Calculated properties

According to PBEsol, the H adatom on the (111) surface of platinum (Pt) (space group Fm3̄m) (unreconstructed (332) vicinal face with 12.8 Å terraces, close-packed B ledges (triangular microfacets) decorated with one hydrogen atom per 8.3 Å, each attached to 2 Pt of the ledge's top edge) (remark: not checked against measurements) has an E − E(most stable terrace site) of -0.04 eV.
At the r2SCAN+rVV10 level, SiHMe3 adsorbed on bare NiSi(010), in the setting Pnma, whose b is the shortest axis (molecular adsorption, coverage 0.89 nm⁻²) (remark: the thin slab distorts; the surface is metastable, as it has a lower form) shows an adsorbate charge state from Bader charge analysis (net charge, electron gain negative) of 0.05 e and an adsorbate-induced work function change of -0.73 eV.